At the HSE06+SOC level, mobile electrons in Ba3MgPtO6 (R-3c, No. 167) (remark: The electrons are so heavy that they may hop rather than move in bands, which the calculation assumes) shows a (S²σ/τ)_max at T = 300 K of 12 ×10¹⁰ W/(m K² s), a (S²σ/τ)_max at T = 600 K of 14 ×10¹⁰ W/(m K² s) and a (S²σ/τ)_max at T = 900 K of 13 ×10¹⁰ W/(m K² s). According to r2SCAN+SOC, electrons in ScSbSe3 (R3m) (remark: The undoped crystal's own electrons and holes change the coefficient by 10 μV/K or more up to 10¹⁸ per cm³ at 900 K, and the second set's often at heavier doping and lower temperature too. Those values hang on the gap, and on giving electrons and holes the same relaxation time. r2SCAN usually makes a gap too narrow. HSE06 gives these bands a gap of 0.98 eV) has a (S²σ/τ)_max at T = 300 K of 10 ×10¹⁰ W/(m K² s), a (S²σ/τ)_max at T = 600 K of 29 ×10¹⁰ W/(m K² s) and a (S²σ/τ)_max at T = 900 K of 46 ×10¹⁰ W/(m K² s). At the HSE06+SOC level, mobile holes (h⁺) in BaHCl (P4/nmm, No. 129) shows a (S²σ/τ)_max at T = 300 K of 16 ×10¹⁰ W/(m K² s), a (S²σ/τ)_max at T = 600 K of 29 ×10¹⁰ W/(m K² s) and a (S²σ/τ)_max at T = 900 K of 32 ×10¹⁰ W/(m K² s). At the r2SCAN+SOC level, mobile holes (h⁺) in MgHf2O5 (Cmcm, No. 63) shows a (S²σ/τ)_max at T = 300 K of 14 ×10¹⁰ W/(m K² s), a (S²σ/τ)_max at T = 600 K of 29 ×10¹⁰ W/(m K² s) and a (S²σ/τ)_max at T = 900 K of 38 ×10¹⁰ W/(m K² s). According to HSE06+SOC, mobile electrons in AgIn2AsTe2 (I-4m2, No. 119) has a (S²σ/τ)_max at T = 300 K of 0.78 ×10¹⁰ W/(m K² s), a (S²σ/τ)_max at T = 600 K of 2.3 ×10¹⁰ W/(m K² s) and a (S²σ/τ)_max at T = 900 K of 6.9 ×10¹⁰ W/(m K² s). At the HSE06+SOC level, mobile electrons in Ba2Ca2BiPO (I4mm, No. 107) shows a (S²σ/τ)_max at T = 300 K of 2.7 ×10¹⁰ W/(m K² s), a (S²σ/τ)_max at T = 600 K of 7.2 ×10¹⁰ W/(m K² s) and a (S²σ/τ)_max at T = 900 K of 12 ×10¹⁰ W/(m K² s). At the HSE06+SOC level, mobile electrons in zinc-blende BAs shows a (S²σ/τ)_max at T = 300 K of 18 ×10¹⁰ W/(m K² s), a (S²σ/τ)_max at T = 600 K of 48 ×10¹⁰ W/(m K² s) and a (S²σ/τ)_max at T = 900 K of 96 ×10¹⁰ W/(m K² s). According to HSE06+SOC, mobile electrons in CaB6 (Pm-3m, No. 221) has a (S²σ/τ)_max at T = 300 K of 7.1 ×10¹⁰ W/(m K² s), a (S²σ/τ)_max at T = 600 K of 19 ×10¹⁰ W/(m K² s) and a (S²σ/τ)_max at T = 900 K of 35 ×10¹⁰ W/(m K² s).